HSE06 on r2SCAN geometries run on amorphous InGaZnO4 of low density (4.75 g/cm³), O atom (neighbours Ga at 1.83 Å (which has 3 O), In at 2.12 Å (5 O), In at 2.14 Å (6 O); 2.92 Å from the defect) at an O vacancy holding one H (charge 0; as H on metal; the missing O was bonded to 2 Ga and 1 Zn; nearest metals Zn at 1.7 Å, Ga at 1.7 Å, Ga at 2.7 Å, Ga at 3.6 Å and In at 3.8 Å) (remark: not checked against measurements; a learned potential made the glass; it may ionize in a larger cell; this form is never the stable one in HSE06) finished: isotropic ¹⁷O hyperfine coupling = -67.8 MHz, principal ¹⁷O hyperfine value (smallest in size) = -59.5 MHz, principal ¹⁷O hyperfine value (middle in size) = -60.1 MHz, principal ¹⁷O hyperfine value (largest in size) = -83.9 MHz